PBEsol gives Sc3Te2Se (P-3m1) (-3% uniaxial strain along [0001]) a volume per atom of 22.6 Å³ per atom.